According to rev-vdW-DF2, the iridium adatom on Ir(111) with preadsorbed nitrogen at an areal density of 5.8 N atoms/nm² (1.03 nm² cell) has a shortest bond from adsorbate Ir to surface Ir of 2.56 Å.

At the HSE06 on r2SCAN geometries level, Al-site-doped AlN (P63mc, [Si]/([Si]+[Al]) = 2.78%, N_Si = 1.3×10²¹ cm⁻³) (periodic array of neutral dopants, at the undoped r2SCAN lattice, site symmetry m, no spin-orbit coupling) (remark: not checked against measurements; another form is close in energy, and other methods may prefer it) shows a computed mean energy of the majority-spin impurity band in the gap (above the valence band edge) of 4.57 eV, a computed bottom of the majority-spin impurity band in the gap (above the valence band edge) of 4.40 eV, a computed top of the majority-spin impurity band in the gap (above the valence band edge) of 4.63 eV, a filling of the majority-spin impurity band in the gap of 100 %, a share on Si of the majority-spin impurity band in the gap of 20 % and a share on Si's neighbors of the majority-spin impurity band in the gap of 30 %.

According to ωB97M-V//ωB97X-D3(BJ), the abstraction Ta(CH3O)5(g) + F(g) → Ta(CH3O)4(HCHO)(g) + HF(g) (remark: this method missed its lab check on activation energies; the saddle lies below the separated products) has an activation enthalpy at 298 K (from separated reactants, doublet path) of -193.8 kJ/mol.

According to r2SCAN+rVV10, the removal of one surface atom as GeO(g) on Ge(111)–Cl (one Cl per surface Ge) after uptake of 14.4 O per nm² (1.25 nm² cell) (remark: not checked against measurements; a rebuilt layer, which a real surface needn't reach; an upper bound) has a removal energy (at the easiest site found, with any ligands taken from the surface) of 4.96 eV.